DFT results

Task: estimate the r2SCAN+rVV10 result for a stack of WSe2, MoSe2 and WSe2 (bottom to top) in AbA BcB CaC stacking (sites lettered from the bottom, anions in capitals, strained to a common lattice) (remark: not checked against measurements).
Answer: share of the conduction band minimum on layer 2 from the bottom 100 % and share of the conduction band minimum on layer 3 from the bottom 0.00 %